Computed values

Compound, System, Method, Remark, Result
elementary step cyclo[CH(SiH)CHCHCHCH]* → cyclo[CH(Si)CHCHCHCH]* + H* on the Co/Si-terminated CoSi2(110) surface, -, harmonic transition-state theory on optB88-vdW//rev-vdW-DF2, the same calculation in rev-vdW-DF2 missed its lab check on barriers; the saddle has no imaginary mode on a rigid slab, "log10 of the forward rate constant in s⁻¹ at 200 °C 9.0; log10 of the forward rate constant in s⁻¹ at 300 °C 9.9; log10 of the forward rate constant in s⁻¹ at 400 °C 10.6; log10 kb (s⁻¹ per site, unit coverages) at 300 °C 7.9"
the reaction CH2C(C)CHCHC* → CHCHC* + CH2CC* on Sc/Si-terminated ScSi(010) (axes c < a < b), -, harmonic transition-state theory on r2SCAN+rVV10//rev-vdW-DF2, the same calculation in rev-vdW-DF2 missed its lab check on barriers, "log10 of the forward rate constant in s⁻¹ at 200 °C -1.1; log10 of the forward rate constant in s⁻¹ at 300 °C 1.5; log10 of the forward rate constant in s⁻¹ at 400 °C 3.3; log10 kb (s⁻¹ per site, unit coverages) at 300 °C 2.4"
reaction CH3* → CH2* + H* on Al-terminated RuAl(100) precovered with 5.6 CH3 per nm², lateral cell area: 1.07 nm², harmonic transition-state theory on r2SCAN+rVV10//rev-vdW-DF2, "the same calculation in rev-vdW-DF2 missed its lab check on clean surfaces' barriers; the layer rearranges into a higher form than its reference, and a lower one may exist", log10 of the forward rate constant in s⁻¹ at 200 °C -4.0; log10 of the forward rate constant in s⁻¹ at 300 °C -1.1; log10 of the forward rate constant in s⁻¹ at 400 °C 0.9
Al–acac cleavage in Al(N(CH3)2)(acac)* forming Al(N(CH3)2)* and acac* on the Al/Ni-terminated (110) surface of NiAl, acac: acetylacetonate, harmonic transition-state theory on optB88-vdW//rev-vdW-DF2, the same calculation in rev-vdW-DF2 missed its lab check on barriers, "log10 of the forward rate constant in s⁻¹ at 200 °C -4.5; log10 of the forward rate constant in s⁻¹ at 300 °C -1.1; log10 of the forward rate constant in s⁻¹ at 400 °C 1.3; log10 kb (s⁻¹ per site, unit coverages) at 300 °C 10.0"
reaction Mo(N(CH3)2)N* → Mo(N(CH3)2)* + N* on Mo/N-terminated β-Mo2N(001), -, harmonic transition-state theory on RPBE//rev-vdW-DF2, -, "log10 of the forward rate constant in s⁻¹ at 200 °C -2.0; log10 of the forward rate constant in s⁻¹ at 300 °C 0.6; log10 of the forward rate constant in s⁻¹ at 400 °C 2.4; log10 kb (s⁻¹ per site, unit coverages) at 300 °C 6.0"
MoO2I2 + H → MoO2I + HI reaction with all species adsorbed on Mo(110), -, harmonic transition-state theory on optB88-vdW//rev-vdW-DF2, "the same calculation in rev-vdW-DF2 missed its lab check on barriers; no saddle, and the path may rise further", log10 of the forward reaction rate per site in s⁻¹ at unit coverages and 200 °C -10.3; log10 of the forward reaction rate per site in s⁻¹ at unit coverages and 300 °C -6.1; log10 of the forward reaction rate per site in s⁻¹ at unit coverages and 400 °C -3.1
reaction Ru(tmm)(CO)3* + O* → Ru(CH2C(CH)CH2)(CO)3* + OH* on Ru(0001) precovered with 10.1 O per nm², "1.59 nm² cell, tmm: trimethylenemethane", harmonic transition-state theory on r2SCAN+rVV10//rev-vdW-DF2, "the same calculation in rev-vdW-DF2 missed its lab check on clean surfaces' barriers; may be too fast, as any rise to the separated fragments isn't counted", log10 of the forward reaction rate per site in s⁻¹ at unit coverages and 200 °C -3.2; log10 of the forward reaction rate per site in s⁻¹ at unit coverages and 300 °C -0.5; log10 of the forward reaction rate per site in s⁻¹ at unit coverages and 400 °C 1.5
Al–ligand bond scission on Al-terminated Al3Ta(110) (Al(N(CH3)2)(C2H5)* → Al(C2H5)* + N(CH3)2*), -, harmonic transition-state theory on optB88-vdW//rev-vdW-DF2, the same calculation in rev-vdW-DF2 missed its lab check on barriers, "log10 of the forward rate constant in s⁻¹ at 200 °C 3.6; log10 of the forward rate constant in s⁻¹ at 300 °C 5.3; log10 of the forward rate constant in s⁻¹ at 400 °C 6.6; log10 kb (s⁻¹ per site, unit coverages) at 300 °C 9.6"
step in which adsorbed AlH(CH3)2Cl and adsorbed Ti(CH3)Cl2 react to give adsorbed Al(CH3)2Cl and adsorbed TiH(CH3)Cl2 on Al-terminated Al3Ti(110), -, harmonic transition-state theory on RPBE//rev-vdW-DF2, "the program warned about an electronic state; only an estimate, as no saddle converged", log10 of the forward reaction rate per site in s⁻¹ at unit coverages and 200 °C -0.8; log10 of the forward reaction rate per site in s⁻¹ at unit coverages and 300 °C 1.5; log10 of the forward reaction rate per site in s⁻¹ at unit coverages and 400 °C 3.1
CH3NH2(ads) → CH3NH(ads) + H(ads) on Si-terminated PtSi(011) (axes b < a < c), -, harmonic transition-state theory on RPBE//rev-vdW-DF2, -, "log10 of the forward rate constant in s⁻¹ at 200 °C 4.9; log10 of the forward rate constant in s⁻¹ at 300 °C 6.3; log10 of the forward rate constant in s⁻¹ at 400 °C 7.2; log10 kb (s⁻¹ per site, unit coverages) at 300 °C -0.5; log10 of the reactive sticking coefficient at 300 °C -3.4"
reaction cyclo[C(CH3)(SiCl2)CHCHCHCH]* → (MeCp)* + SiCl2* on Si-terminated ZrSi2(021) (axes c < a < b), -, harmonic transition-state theory on optB88-vdW//rev-vdW-DF2, the same calculation in rev-vdW-DF2 missed its lab check on barriers, "log10 of the forward rate constant in s⁻¹ at 200 °C 6.2; log10 of the forward rate constant in s⁻¹ at 300 °C 7.5; log10 of the forward rate constant in s⁻¹ at 400 °C 8.4; log10 kb (s⁻¹ per site, unit coverages) at 300 °C 1.5"
the reaction C2H5* → CH3CH* + H* on Si-terminated hexagonal MoSi2(10-11), -, harmonic transition-state theory on RPBE//rev-vdW-DF2, -, "log10 of the forward rate constant in s⁻¹ at 200 °C 2.8; log10 of the forward rate constant in s⁻¹ at 300 °C 4.4; log10 of the forward rate constant in s⁻¹ at 400 °C 5.6; log10 kb (s⁻¹ per site, unit coverages) at 300 °C 4.5"
breakdown of CH3C already adsorbed on iridium (211) into CH3* and adsorbed C, -, harmonic transition-state theory on RPBE//rev-vdW-DF2, -, "log10 of the forward rate constant in s⁻¹ at 200 °C -2.9; log10 of the forward rate constant in s⁻¹ at 300 °C 0.0; log10 of the forward rate constant in s⁻¹ at 400 °C 2.0; log10 kb (s⁻¹ per site, unit coverages) at 300 °C 2.9"
reaction Pt(acac)* → Pt(CH3C(O)CHC(CH2)O)* + H* on Pt(111), acac: acetylacetonate, harmonic transition-state theory on RPBE//rev-vdW-DF2, -, "log10 of the forward rate constant in s⁻¹ at 200 °C -5.8; log10 of the forward rate constant in s⁻¹ at 300 °C -2.8; log10 of the forward rate constant in s⁻¹ at 400 °C -0.7; log10 kb (s⁻¹ per site, unit coverages) at 300 °C 4.5"
iodine transfer from adsorbed SiIN(C(CH3)(NCH3))(CH3) to the Ni/Si-terminated NiSi(111) surface leaving adsorbed SiN(C(CH3)(NCH3))(CH3), -, harmonic transition-state theory on rev-vdW-DF2, this method missed its lab check on barriers; the surface itself rearranges, "log10 of the forward rate constant in s⁻¹ at 200 °C 10.0; log10 of the forward rate constant in s⁻¹ at 300 °C 10.4; log10 of the forward rate constant in s⁻¹ at 400 °C 10.7; log10 kb (s⁻¹ per site, unit coverages) at 300 °C 2.5"
Al(CH3)3* dissociation into Al(CH3)2* and CH3* on Rh(111), -, harmonic transition-state theory on rev-vdW-DF2, this method missed its lab check on barriers, "log10 of the forward rate constant in s⁻¹ at 200 °C 12.2; log10 of the forward rate constant in s⁻¹ at 300 °C 12.2; log10 of the forward rate constant in s⁻¹ at 400 °C 12.2; log10 kb (s⁻¹ per site, unit coverages) at 300 °C 9.6; log10 of the reactive sticking coefficient at 300 °C 0.0"
reaction NiCp(NO)* → Ni(Cp)* + NO* on Si-terminated NiSi2(111), -, harmonic transition-state theory on rev-vdW-DF2, this method missed its lab check on barriers, log10 of the forward rate constant in s⁻¹ at 200 °C 8.6; log10 of the forward rate constant in s⁻¹ at 300 °C 9.4; log10 of the forward rate constant in s⁻¹ at 400 °C 10.0; log10 of the reactive sticking coefficient at 300 °C 0.0
the reaction Rh(CH2CHCH2)(CH2CHCH)* → Rh(CH2CHCH2)* + CH2CHCH* on Si-terminated MnP-type RhSi(011) (axes b < a < c), -, harmonic transition-state theory on optB88-vdW//rev-vdW-DF2, "the same calculation in rev-vdW-DF2 missed its lab check on barriers; the saddle has no imaginary mode on a rigid slab; the barrier may be too low, as DFT didn't follow the whole path", "log10 of the forward rate constant in s⁻¹ at 200 °C 9.0; log10 of the forward rate constant in s⁻¹ at 300 °C 9.8; log10 of the forward rate constant in s⁻¹ at 400 °C 10.3; log10 kb (s⁻¹ per site, unit coverages) at 300 °C 6.7"
elementary step Al(CH3)2Cl* + CoCl2* → Al(CH3)2Cl2* + CoCl* on Al/Co-terminated CoAl(110), -, harmonic transition-state theory on rev-vdW-DF2, "this method missed its lab check on barriers; close to its periodic image, so may depend on the cell's size; only an estimate, as no saddle converged", log10 of the forward reaction rate per site in s⁻¹ at unit coverages and 200 °C 9.6; log10 of the forward reaction rate per site in s⁻¹ at unit coverages and 300 °C 10.0; log10 of the forward reaction rate per site in s⁻¹ at unit coverages and 400 °C 10.4
CH2C(O)CHN(CH2)CH2O* dissociation into CH2NCHC(CH2)O* and HCHO* on Cu(111), -, harmonic transition-state theory on optB88-vdW//rev-vdW-DF2, the same calculation in rev-vdW-DF2 missed its lab check on barriers, "log10 of the forward rate constant in s⁻¹ at 200 °C 5.1; log10 of the forward rate constant in s⁻¹ at 300 °C 6.7; log10 of the forward rate constant in s⁻¹ at 400 °C 7.8; log10 kb (s⁻¹ per site, unit coverages) at 300 °C 10.7"
the reaction AlCl2I* → AlClI* + Cl* on Al-terminated γ-TiAl(110), -, harmonic transition-state theory on optB88-vdW//rev-vdW-DF2, the same calculation in rev-vdW-DF2 missed its lab check on barriers, "log10 of the forward rate constant in s⁻¹ at 200 °C 10.9; log10 of the forward rate constant in s⁻¹ at 300 °C 11.3; log10 of the forward rate constant in s⁻¹ at 400 °C 11.5; log10 kb (s⁻¹ per site, unit coverages) at 300 °C 11.8; log10 of the reactive sticking coefficient at 300 °C 0.0"
"cleavage of hydrogen from surface-bound CH2CHCHC, with CHCHCHC and H both staying adsorbed, on NbSi2(10-12) terminated by silicon", -, harmonic transition-state theory on optB88-vdW//rev-vdW-DF2, the same calculation in rev-vdW-DF2 missed its lab check on barriers, "log10 of the forward rate constant in s⁻¹ at 200 °C 6.3; log10 of the forward rate constant in s⁻¹ at 300 °C 7.5; log10 of the forward rate constant in s⁻¹ at 400 °C 8.4; log10 kb (s⁻¹ per site, unit coverages) at 300 °C 3.4"
the reaction CH2C(CH)CH2* → CH2C(C)CH2* + H* on N-terminated ε-TaN(10-11), -, harmonic transition-state theory on RPBE//rev-vdW-DF2, -, "log10 of the forward rate constant in s⁻¹ at 200 °C 6.0; log10 of the forward rate constant in s⁻¹ at 300 °C 7.2; log10 of the forward rate constant in s⁻¹ at 400 °C 8.2; log10 kb (s⁻¹ per site, unit coverages) at 300 °C 3.9"
the reaction star-C4* → CCC* + C* on Co/Si-terminated CoSi(100), star-C4: three bare carbon atoms around a fourth, harmonic transition-state theory on r2SCAN+rVV10//rev-vdW-DF2, the same calculation in rev-vdW-DF2 missed its lab check on barriers; the slab's lower magnetic state isn't used, log10 of the forward rate constant in s⁻¹ at 200 °C -1.8; log10 of the forward rate constant in s⁻¹ at 300 °C 0.9; log10 of the forward rate constant in s⁻¹ at 400 °C 2.8
dissociation step CH3C(ad) → CH3(ad) + C(ad) on δ-Ni2Si(100) with nickel termination (unit cell with b < a < c), -, harmonic transition-state theory on RPBE//rev-vdW-DF2, -, "log10 of the forward rate constant in s⁻¹ at 200 °C 1.2; log10 of the forward rate constant in s⁻¹ at 300 °C 3.4; log10 of the forward rate constant in s⁻¹ at 400 °C 5.0; log10 kb (s⁻¹ per site, unit coverages) at 300 °C 9.2"
"H transfer to the surface, AlH3(N(CH3)3)* → AlH2(N(CH3)3)* + H*, on Al/Ir-terminated IrAl(110)", -, harmonic transition-state theory on r2SCAN+rVV10//rev-vdW-DF2, the same calculation in rev-vdW-DF2 missed its lab check on barriers; it probably has a faster way to split, log10 of the forward rate constant in s⁻¹ at 200 °C 11.7; log10 of the forward rate constant in s⁻¹ at 300 °C 12.0; log10 of the forward rate constant in s⁻¹ at 400 °C 12.2; log10 of the reactive sticking coefficient at 300 °C 0.0
reaction NiO(EtCp)* → NiO* + (EtCp)* on Ni(111), -, harmonic transition-state theory on rev-vdW-DF2, "this method missed its lab check on barriers; the saddle has no imaginary mode on a rigid slab; close to its periodic image, so may depend on the cell's size; DFT didn't follow the whole path", "log10 of the forward rate constant in s⁻¹ at 200 °C 7.4; log10 of the forward rate constant in s⁻¹ at 300 °C 8.3; log10 of the forward rate constant in s⁻¹ at 400 °C 8.9; log10 kb (s⁻¹ per site, unit coverages) at 300 °C 9.8"
dissociation of adsorbed C2H5 into adsorbed CH3 and CH2 on the Si-terminated C54 TiSi2(111) surface, -, harmonic transition-state theory on r2SCAN+rVV10//rev-vdW-DF2, the same calculation in rev-vdW-DF2 missed its lab check on barriers, "log10 of the forward rate constant in s⁻¹ at 200 °C -7.5; log10 of the forward rate constant in s⁻¹ at 300 °C -3.8; log10 of the forward rate constant in s⁻¹ at 400 °C -1.2; log10 kb (s⁻¹ per site, unit coverages) at 300 °C -1.8"
cleavage of adsorbed cyclo[CH(SiCl)CHCHCHCH] into adsorbed cyclopentadienyl and adsorbed SiCl on the Si-terminated TaSi2(10-12) surface, -, harmonic transition-state theory on rev-vdW-DF2, this method missed its lab check on barriers, "log10 of the forward rate constant in s⁻¹ at 200 °C 6.8; log10 of the forward rate constant in s⁻¹ at 300 °C 8.1; log10 of the forward rate constant in s⁻¹ at 400 °C 9.0; log10 kb (s⁻¹ per site, unit coverages) at 300 °C 6.3"
the reaction Rh(CH3CH(CH2)CH3)(PF3)2* → Rh(PF3)2* + CH3CH(CH2)CH3* on Al/Rh-terminated RhAl(110), -, harmonic transition-state theory on r2SCAN+rVV10//rev-vdW-DF2, the same calculation in rev-vdW-DF2 missed its lab check on barriers, "log10 of the forward rate constant in s⁻¹ at 200 °C 9.1; log10 of the forward rate constant in s⁻¹ at 300 °C 9.8; log10 of the forward rate constant in s⁻¹ at 400 °C 10.2; log10 kb (s⁻¹ per site, unit coverages) at 300 °C 5.3"
cyclo[CH(SiH)CHCHCHCH](ads) → cyclo[CH(Si)CHCHCHCH](ads) + H(ads) on the mixed Ru/Si-terminated (110) surface of CsCl-structured RuSi, -, harmonic transition-state theory on RPBE//rev-vdW-DF2, -, "log10 of the forward rate constant in s⁻¹ at 200 °C 5.5; log10 of the forward rate constant in s⁻¹ at 300 °C 6.9; log10 of the forward rate constant in s⁻¹ at 400 °C 7.9; log10 kb (s⁻¹ per site, unit coverages) at 300 °C 10.4"